First-principles data

r2SCAN+rVV10 run on β-Si₃N₄(0001) facet functionalized with F at 6.0/nm² and NH at 6.0/nm², etch step (*N)SiF3 + Cl(g) → *N• + SiClF3(g) (Cl• breaking the last Si-N back bond, from the Si side; once the site has reacted with 2 HF), 1.50 nm² cell (remark: this method missed its lab check on barriers; semilocal DFT tends to lower or remove radicals' barriers; without the halogen atom's spin-orbit coupling) finished: transition-state energy (relative to the separated reactants) = 0.01 eV
r2SCAN on r2SCAN+rVV10 geometries run on hydrogenated amorphous silicon carbide (SiC:H) with 42% H (modelled as Si40C44H60), reaction Si-Si + CH3OH → Si-OCH3 + H-Si of one molecule with one Si-Si bond, at one 2.4 Å bond picked for a low transition state and for a low product, with the attacked Si bonded to 3 C and 1 Si, and the leaving Si to 3 C and 1 Si at angles of 96°, 101° and 118° to the bond (remark: barely checked against measurements; the glass is a bond-switching model; probably about 0.2 eV too low, to judge by coupled cluster on molecules) finished: transition-state energy (relative to the free gas and the empty glass) = 1.58 eV, activation barrier (from the molecule's lowest state beside the bond) = 1.69 eV
r2SCAN on r2SCAN+rVV10 geometries run on amorphous MgSiO3, reaction Mg-O + H2 → Mg-H + H-O of one molecule with one Mg-O bond, at one 1.91 Å bond picked for a low transition state, with the attacked Mg bonded to 5 O, and the leaving O to 1 Si and 2 Mg at angles of 88° and 170° to the bond (remark: barely checked against measurements; a learned potential made the glass; other bonds change too; probably about 0.2 eV too low, to judge by coupled cluster on molecules; the search is unsure in glasses with a metal; the attacked bond doesn't fully break) finished: transition-state energy (relative to the free gas and the empty glass) = 1.35 eV, activation barrier (from the molecule's lowest state beside the bond) = 1.34 eV
r2SCAN on r2SCAN+rVV10 geometries run on a-SiO₂ with a low mass density, reaction Si-O + HCl → Si-Cl + H-O of one molecule with one Si-O bond, at one 1.62 Å bond picked for a low transition state, with the attacked Si bonded to 4 O, and the leaving O to 2 Si at an angle of 123° to the bond (remark: barely checked against measurements; the glass is a bond-switching model; probably about 0.2 eV too low, to judge by coupled cluster on molecules; the attacked bond doesn't fully break) finished: transition-state energy (relative to the free gas and the empty glass) = 0.80 eV, activation barrier (from the molecule's lowest state beside the bond) = 0.97 eV
PBE0-D3(BJ) on r2SCAN+rVV10 geometries run on Ga₂O₃ glass, reaction Ga-O + HF → Ga-F + H-O of one molecule with one Ga-O bond, at one 1.84 Å bond picked as typical, with the attacked Ga bonded to 5 O, and the leaving O to 3 Ga at angles of 99° and 129° to the bond (remark: barely checked against measurements; a learned potential made the glass; other bonds change too; probably about 0.2 eV too low, to judge by coupled cluster on molecules; the search is unsure in glasses with a metal; the attacked bond doesn't fully break) finished: transition-state energy (relative to the free gas and the empty glass) = 0.86 eV, activation barrier (from the molecule's lowest state beside the bond) = 1.48 eV
r2SCAN on r2SCAN+rVV10 geometries run on GeSe glass, reaction Ge-Ge + H2S → Ge-SH + H-Ge of one molecule with one Ge-Ge bond, at one 2.6 Å bond picked for a low transition state, with the attacked Ge bonded to 2 Se and 1 Ge, and the leaving Ge to 2 Se and 2 Ge at angles of 103°, 110° and 127° to the bond (remark: barely checked against measurements; a learned potential made the glass; other bonds change too; probably about 0.2 eV too low, to judge by coupled cluster on molecules; includes a lasting rearrangement of the glass) finished: transition-state energy (relative to the free gas and the empty glass) = 1.22 eV
PBE0-D3(BJ) on r2SCAN+rVV10 geometries run on amorphous organosilicate dielectric (SiCOH) averaging 0.33 methyl groups per silicon atom (simulated as Si₃₀C₁₀O₅₅H₃₀), reaction Si-CH3 + CH3OH → Si-OCH3 + CH4 of one molecule with one Si-CH3 bond, at one 1.83 Å bond picked for a low product, with the attacked Si bonded to 3 O and 1 C, and the leaving C to 3 H and 1 Si at angles of 110°, 111° and 112° to the bond (remark: barely checked against measurements; the glass is a bond-switching model; probably about 0.2 eV too low, to judge by coupled cluster on molecules) finished: transition-state energy (relative to the free gas and the empty glass) = 1.93 eV, activation barrier (from the molecule's lowest state beside the bond) = 2.35 eV
r2SCAN on r2SCAN+rVV10 geometries run on Si₂N₂O glass, reaction Si-O + H2S → Si-SH + H-O of one molecule with one Si-O bond, at one 1.61 Å bond picked as typical, with the attacked Si bonded to 1 O and 3 N, and the leaving O to 2 Si at an angle of 163° to the bond (remark: barely checked against measurements; a learned potential made the glass; other bonds change too; probably about 0.2 eV too low, to judge by coupled cluster on molecules; the highest of 2 saddles; a higher saddle may lie on the way) finished: transition-state energy (relative to the free gas and the empty glass) = 3.86 eV
rev-vdW-DF2//r2SCAN+rVV10 run on clean GaN(10-10), reaction NH3(g) → NH2* + H* (dissociative adsorption; NH2 goes to the B atom and H to the N atom) at two bonded surface atoms (bare B and bare N), 1.32 nm² cell (remark: r2SCAN+rVV10 missed its lab check on barriers; a higher saddle may lie on the way) finished: transition-state energy (relative to the separated reactants) = 0.08 eV, reverse barrier = 1.21 eV
r2SCAN on r2SCAN+rVV10 geometries run on silicon-rich amorphous SiN:H containing 13 at.% hydrogen (modeled as Si₅₂N₅₆H₁₆), reaction Si-H + H2 → Si-H + H2 of one molecule with one Si-H bond, lowest found in a search over such bonds (remark: barely checked against measurements; the glass is a bond-switching model; probably about 0.2 eV too low, to judge by coupled cluster on molecules) finished: transition-state energy (relative to the free gas and the empty glass) = 1.91 eV
r2SCAN+rVV10 run on Si(100)-(2×1) slab fully F-capped at the dimers, one F per dimer atom, etch step (*Si)SiF3 + Cl(g) → *Si• + SiClF3(g) (Cl• breaking the last Si-Si back bond; once the site has reacted with 2 F2), 1.18 nm² cell (remark: this method missed its lab check on barriers; a barrierless path may exist; semilocal DFT tends to lower or remove radicals' barriers; without the halogen atom's spin-orbit coupling) finished: transition-state energy (relative to the separated reactants) = -0.03 eV
r2SCAN+rVV10 run on methyl-terminated OSG (SiCOH) with Me/Si = 1.0 (Si₂₂C₂₂O₃₃H₆₆ cell), reaction Si-O + CH3OH → Si-OCH3 + H-O of one molecule with one Si-O bond, at one 1.63 Å bond picked for a low product, with the attacked Si bonded to 4 O, and the leaving O to 2 Si at an angle of 128° to the bond (remark: barely checked against measurements; the glass is a bond-switching model; probably about 0.2 eV too low, to judge by coupled cluster on molecules) finished: transition-state energy (relative to the free gas and the empty glass) = 1.64 eV, activation barrier (from the molecule's lowest state beside the bond) = 1.75 eV